Calculated properties

The reaction AsH3(g) → AsH2* + H* (dissociative adsorption) at two neighbouring rebonded atoms at a step's foot (bare Si and bare Si) on clean Si(001)-2×1 with rebonded SB steps (4.73 nm² cell) was studied in r2SCAN+rVV10 (remark: a structure isn't fully relaxed; the steps were kept buckled, though a level form with spins is lower in some methods), where its ZPE(product) − ZPE(separated reactants) equals 0.07 eV.